Computed values

Compound, System, Theory, Remark, Result
Si(CH₂CH₂CF₃)(CH₃)₂-OSiH₃ cluster (model of a silylated oxide or low-k film) undergoing Si-O bond scission by H₃O⁺ acid hydrolysis in water, "3 further explicit waters, etchant at 1 mol/L, associative path", ωB97M-V/C-PCM//B3LYP-D4, "this method missed its lab check; probably too high, as the hydronium must stay beside the bond", "Gibbs free energy barrier at 25 °C (largest rise from the reactants or any preceding minimum) 102.5 kJ mol⁻¹; log10 k (Eyring, per bond, k in s⁻¹, 25 °C, 1 M etchant) -5.2"
Hf–O cleavage reaction HfF₃–OSi(OH)₃ + HF + H₃O⁺ in water (hafnium silicate cluster model), "3 further explicit waters, etchant at 1 mol/L, its parts already together, a second alternative to the lowest path found, a path on which the metal first binds the new group", r2SCAN-D4/SMD//B3LYP-D4, "this method missed its lab check; the metal has fewer neighbors than in many solids, so may react far more easily than its film; the metal may hold too few waters; ωB97M-V's barriers on metals are below measured ones; forms with a further bridge, which can be much lower, were left out", Gibbs free energy barrier at 25 °C (largest rise from the reactants or any preceding minimum) 33.4 kJ mol⁻¹
the aqueous cleavage of the Si-Si bond of SiH2(NH2)-SiH3 (a cluster model of silicon-rich nitride) by HF2⁻, "3 further explicit waters, etchant at 1 mol/L, associative path", DLPNO-CCSD(T)/CBS//B3LYP-D4 plus ωB97M-V/SMD solvation, this method missed its lab check, "Gibbs free energy barrier at 25 °C (largest rise from the reactants or any preceding minimum) 46.8 kJ mol⁻¹; log10 k (Eyring, per bond, k in s⁻¹, 25 °C, 1 M etchant) 4.6"
"aqueous cleavage of the Ge-Si bond of GeH2-Si on an edge of a ten-atom cage cut from silicon and capped with H, as on a (100) face, with Si elsewhere (a cluster model of SiGe) by water", "3 further explicit waters, in pure water, an alternative to the lowest path found, direct path with no adduct", LC-ωPBE-D3(BJ)/SMD//B3LYP-D4, this method missed its lab check; ωB97M-V's barriers for Ge and SiGe are far above those from measured etch rates, Gibbs free energy barrier at 25 °C (largest rise from the reactants or any preceding minimum) 194.0 kJ mol⁻¹